HfW in P4/mmm
functional: MACE-MPA-0 (machine-learned potential)
formation energy: 0.35 eV per atom

Hg6S5Se in P3m1, no. 156
functional: GGA-PBEsol
formation energy: -0.17 eV per atom

GaSb3As4 in R3m, no. 160
functional: LAK
remark: doubtful: it includes the strain energy of another functional's geometry
formation energy: 0.08 eV per atom

FeNi in Pm-3m, no. 221
functional: MACE-MPA-0 (machine-learned potential)
formation energy: 0.06 eV per atom

Ge4WSnO8 in P2/m, no. 10
functional: r²SCAN
remark: doubtful: it includes the strain energy of another functional's geometry
formation energy: -1.42 eV per atom

MnRhSb6 in C2/m, no. 12
functional: DFT-LDA
remark: doubtful: it includes the strain energy of another functional's geometry
formation energy: -0.11 eV per atom

Cs2Nb2I3Br3 in Amm2, no. 38
functional: DFT-LDA
formation energy: -1.30 eV per atom

SnZrSSe3 in P3m1, no. 156
functional: r2SCAN+rVV10
remark: doubtful: it includes the strain energy of another functional's geometry
formation energy: -1.08 eV per atom